Calculated properties

[r2SCAN] lanthanum nickel carbide (LaNiC2) [Amm2]: formation energy from the elements = -0.34 eV per atom
[PBE] hafnium selenite (Hf(SeO3)2) [P-3]: formation energy from the elements = -1.66 eV per atom
[PBE] BaCaFe4O8 [P-31m]: formation energy from the elements = -1.88 eV per atom
[r2SCAN] Fe3AlO6 [R-3]: formation energy from the elements = -2.06 eV per atom
[r2SCAN] Sc2CdC [P63/mmc]: formation energy from the elements = -0.52 eV per atom
[r2SCAN] LaMn2Ni3 [P6/mmm]: formation energy from the elements = -0.24 eV per atom
[r2SCAN+U+rVV10] Be3Mn2O5 [Cmc21]: formation energy from the elements = -2.54 eV per atom
[r2SCAN] CsK2Au3As2 [R-3m]: formation energy from the elements = -0.61 eV per atom
[PBEsol] Zr5Bi3O [P63/mcm]: formation energy from the elements = -0.89 eV per atom
[r2SCAN+rVV10] K3NaMnO3I2 [C2/m]: formation energy from the elements = -1.77 eV per atom
[r2SCAN+D4] CuSiO3 [Pmma]: formation energy from the elements = -2.09 eV per atom
[r2SCAN] BaBi3 [P63/mmc]: formation energy from the elements = -0.46 eV per atom
[r2SCAN] barium amide (Ba(NH2)2) [C2/m]: formation energy from the elements = -0.60 eV per atom [measured: Ba(NH2)2 (Cc): formation enthalpy -78.9 kcal/mol (298 K)]
[r2SCAN] Ba3Y4O9 [R3]: formation energy from the elements = -3.47 eV per atom
[PBE] Nb5SiB4 [Pmmn]: formation energy from the elements = -0.69 eV per atom
[HSEsol] AlBAs2 [I-42d]: formation energy from the elements = -0.23 eV per atom
[PBE] AgF4 [P21/c]: formation energy from the elements = -0.78 eV per atom
[r2SCAN] Mn3Co4Ge [I4/mmm]: formation energy from the elements = -0.19 eV per atom
[r2SCAN+rVV10] ordered ZrBr1.5Cl0.5 [P-6m2]: formation energy from the elements = -1.64 eV per atom
[r2SCAN] Li4Pt2PbSi [P-4m2]: formation energy from the elements = -0.62 eV per atom
[r2SCAN] RbCuCl2F [I4/mcm]: formation energy from the elements = -1.69 eV per atom
[r2SCAN] CsGaSe3 [P21/c]: formation energy from the elements = -0.94 eV per atom
[r2SCAN] BaLu2ZnO5 [Pmmn]: formation energy from the elements = -3.11 eV per atom
[HSE06] RaSrMo2O8 [P-3m1]: formation energy from the elements = -2.51 eV per atom